Computed values

Ba3SnTe3S (space group Cm) was studied in PET-OMAD-S (machine-learned potential), where its volume equals 37 Å³/atom.
Ba3AlO4F (space group I4/mcm, tetragonal) was studied in SevenNet-l3i5 (machine-learned potential), where its energy of formation equals -3.0 eV/atom.